At the DFT-r2SCAN level, alpha-Pb3V2O8 (C2) shows a maximum phonon frequency of 901 cm^-1, a frequency of the highest longitudinal optical (LO) mode at the Γ point of 901 cm^-1, a ⟨ωph⟩ of 316 cm^-1, a Debye temperature θD from the average phonon frequency of 606 K, a largest frequency gap in the phonon band structure of 310 cm^-1 and a ZPE of 58.7 meV per atom. According to DFT-r2SCAN, monoclinic BaIn2O4 (P21/m) (absolute temperature 300 K) has a Λ_median of heat-carrying phonons of 33 nm, a thermal-conductivity-weighted median phonon group velocity of 2.4 km s⁻¹ and a median phonon lifetime (heat-carrying modes) of 12 ps. At the r2SCAN+U level, pyrophanite (MnTiO3) shows a shortest Ti–O distance of 1.88 Å and a shortest Mn–O distance of 2.11 Å. According to r2SCAN+rVV10, 3R-WS2 (R3m) has a mean coefficient of linear thermal expansion at 100 K of 4.0 ppm/°C, a mean coefficient of linear thermal expansion at 200 K of 6.1 ppm/°C, a mean coefficient of linear thermal expansion at 300 K of 6.9 ppm/°C, a mean coefficient of linear thermal expansion at 400 K of 7.3 ppm/°C, a mean coefficient of linear thermal expansion at 500 K of 7.5 ppm/°C and a mean coefficient of linear thermal expansion at 700 K of 7.7 ppm/°C.